Computed values

When a Ti6IrCo(100) slab (space group I4/mmm, no. 139) (film thickness 10.6 Å) is calculated with DFT-r2SCAN (remark: doubtful), the mean distance to the nearest neighbour is 2.615 Å, the distance between the film's outermost nuclei is 8.559 Å and the shortest distance between two atoms is 2.494 Å.
When the (010) surface of RbHgF2Br (space group P21/m) (9.7 Å film) is calculated with DFT-r2SCAN, the mean distance to the nearest neighbour is 2.346 Å, the distance between the film's outermost nuclei is 7.416 Å and the shortest distance between two atoms is 2.134 Å.
When a Pt2Ag5(001) slab (space group C2/m, no. 12) (film thickness 12.4 Å) is calculated with DFT-r2SCAN, the mean distance to the nearest neighbour is 2.794 Å, the distance between the film's outermost nuclei is 11.36 Å and the shortest distance between two atoms is 2.770 Å.
We ran DFT-r2SCAN on an AgInBi(001) slab (space group Immm, no. 71) (film thickness 17.6 Å) and found that its mean distance to the nearest neighbour is 2.948 Å, its distance between the film's outermost nuclei is 16.19 Å and its shortest distance between two atoms is 2.877 Å.
When a BaUTe4(110) slab (space group C2/m, no. 12) (film thickness 11.1 Å) is calculated with DFT-PBEsol, the mean distance to the nearest neighbour is 3.010 Å, the distance between the film's outermost nuclei is 10.00 Å and the shortest distance between two atoms is 2.858 Å.
When a Co3Al4(0001) slab (space group R-3m, no. 166) (film thickness 12.8 Å) is calculated with DFT-r2SCAN, the mean distance to the nearest neighbour is 2.402 Å, the distance between the film's outermost nuclei is 11.16 Å and the shortest distance between two atoms is 2.379 Å.
When the (010) surface of La6BiSe5 (space group C2/m) (19.5 Å film) is calculated with DFT-r2SCAN, the mean distance to the nearest neighbour is 3.028 Å, the distance between the film's outermost nuclei is 17.57 Å and the shortest distance between two atoms is 2.915 Å.
When a Cs2CuAuBr6(100) slab (space group I4/mmm, no. 139) (film thickness 7.5 Å) is calculated with DFT-HSE06, the mean distance to the nearest neighbour is 2.660 Å, the distance between the film's outermost nuclei is 7.250 Å and the shortest distance between two atoms is 2.255 Å.
When an Y2HfP3(110) slab (space group I4/mmm, no. 139) (film thickness 13.6 Å) is calculated with DFT-r2SCAN, the mean distance to the nearest neighbour is 2.665 Å, the distance between the film's outermost nuclei is 11.36 Å and the shortest distance between two atoms is 2.498 Å.
When a film with its surfaces parallel to the (110) planes of CaLaPdAu (around 10 angstroms thick, outermost gold swapped out for copper) is calculated with DFT-PBEsol, the mean distance to the nearest neighbour is 2.867 Å, the height between the outermost atoms is 7.853 Å and the distance from a replaced site to the nearest atom of the rest of the film is 2.831 Å.
When an ordered Mg0.5Zn0.5Te(100) slab (space group Pnma, no. 62) (film thickness 11.2 Å) is calculated with DFT-HSE06, the mean distance to the nearest neighbour is 2.637 Å, the distance between the film's outermost nuclei is 9.685 Å and the shortest distance between two atoms is 2.577 Å.
When a NbRhNi2(001) slab (space group Pmmn, no. 59) (film thickness 13.8 Å) is calculated with DFT-r2SCAN, the mean distance to the nearest neighbour is 2.563 Å, the distance between the film's outermost nuclei is 12.05 Å and the shortest distance between two atoms is 2.521 Å.
When a SrLaIr2Ge4(010) slab (space group Amm2, no. 38) (film thickness 6.6 Å) is calculated with DFT-r2SCAN, the mean distance to the nearest neighbour is 2.610 Å, the distance between the film's outermost nuclei is 4.828 Å and the shortest distance between two atoms is 2.412 Å.
We ran DFT-PBEsol on the (11-20) surface of Ba2NiP (space group R3m) (4.1 Å film) and found that its mean distance to the nearest neighbour is 2.573 Å, its distance between the film's outermost nuclei is 2.457 Å and its shortest distance between two atoms is 2.180 Å.
When a BaIn(001) slab (space group Cmcm, no. 63) (film thickness 8.2 Å) is calculated with DFT-r2SCAN, the mean distance to the nearest neighbour is 3.295 Å, the distance between the film's outermost nuclei is 6.021 Å and the shortest distance between two atoms is 2.954 Å.
When a Pd4Te(010) slab (space group Fdd2, no. 43) (film thickness 9.9 Å) is calculated with DFT-PBEsol, the mean distance to the nearest neighbour is 2.645 Å, the distance between the film's outermost nuclei is 8.851 Å and the shortest distance between two atoms is 2.616 Å.
We ran DFT-r2SCAN on the (001) surface of Ba8AuIn2 (space group C2/m) (22.7 Å film) and found that its mean distance to the nearest neighbour is 3.447 Å, its distance between the film's outermost nuclei is 23.35 Å and its shortest distance between two atoms is 3.222 Å.
When a RuOsTe4(110) slab (space group P2/m, no. 10) (film thickness 9.6 Å) is calculated with DFT-r2SCAN, the mean distance to the nearest neighbour is 2.571 Å, the distance between the film's outermost nuclei is 7.743 Å and the shortest distance between two atoms is 2.511 Å.
We ran DFT-PBEsol on an YNi4Ga2Al(10-10) slab (space group R-3m, no. 166) (film thickness 4.6 Å) and found that its mean distance to the nearest neighbour is 2.389 Å, its distance between the film's outermost nuclei is 3.732 Å and its shortest distance between two atoms is 2.296 Å.
We ran DFT-r2SCAN on the (100) surface of SrNbIr (space group P4/nmm) (6.8 Å film) and found that its mean distance to the nearest neighbour is 2.796 Å, its distance between the film's outermost nuclei is 4.941 Å and its shortest distance between two atoms is 2.420 Å.
We ran DFT-PBEsol on a Heusler ZrCo2Al(110) slab (film thickness 8.5 Å) and found that its mean distance to the nearest neighbour is 2.504 Å, its distance between the film's outermost nuclei is 6.512 Å and its shortest distance between two atoms is 2.426 Å.
We ran DFT-r2SCAN on a BaPt4Si4(001) slab (space group I4/m, no. 87) (film thickness 4.6 Å) and found that its mean distance to the nearest neighbour is 2.495 Å, its distance between the film's outermost nuclei is 2.431 Å and its shortest distance between two atoms is 2.390 Å.
We ran DFT-PBEsol on a (110) film of YbIr (about 12 Å thick, with Pd for the outermost Ir) (remark: doubtful) and found that its mean distance to the nearest neighbour is 2.773 Å, its height between the outermost atoms is 9.368 Å and its distance from a replaced site to the nearest atom of the rest of the film is 2.711 Å.
When a film with its surfaces parallel to the (110) planes of NbPd2 (around 9 angstroms thick, outermost niobium swapped out for tantalum) is calculated with DFT-PBEsol, the mean distance to the nearest neighbour is 2.651 Å, the height between the outermost atoms is 6.967 Å and the distance from a replaced site to the nearest atom of the rest of the film is 2.656 Å.